Computed values

Compound	Symmetry	System	Method	DMFT reflectance at 633 nm [%]	Absorption coefficient at a wavelength of 633 nm from dynamical mean-field theory [per μm]	DMFT absorption onset (α = 5 μm⁻¹) in the insulating state [eV]	Fraction of incident solar energy absorbed by the 200 nm insulating layer in DMFT [%]
rhombohedral Ni5Ti3O12	R3, #146	double counting: fixed, bands: r2scan, kelvin: 600, wavelength: 633	r2SCAN+DMFT at 600 K with no U on the anions and a fixed double counting	24	12.4	0.8	84
orthorhombic LiPdCrO4	Imma, #74	double counting: fixed, bands: r2scan, kelvin: 600, wavelength: 633	r2SCAN+DMFT at 600 K with no U on the anions and a fixed double counting	24	12.4	1.3	72